Simulation summary

Within r²SCAN+rVV10, PdNiO₄ (P2/c) is found to have a mass density of 6.01 g/cc and a cohesion energy of 4.14 eV atom⁻¹.
Within r²SCAN with spin-orbit coupling, ScKTe₂ (R3̄m) is found to have a r²SCAN spin-splitting energy ΔE at the VBM of 0.000 meV, a r2SCAN-calculated Rashba SOC parameter α of the VB edge of 0.00 eV Å, a r2SCAN spin splitting at the conduction band minimum of 0.000 meV, an αR (CBM, r2SCAN) of 0.00 eV Å and a valence-band-edge valley splitting calculated with r²SCAN of 0.000 meV.
Within DFT-PBE, W₃Cs₂P₃ (P6̄m2) is found to have a net magnetization of 0.00 Bohr magnetons per atom.
Within DFT (r2SCAN), SiC: 4H-SiC with 1 C, 1 O and 1 P added, in charge state −1, structure 8abfba is found to have an energy referenced to the starting point of -7.71 eV.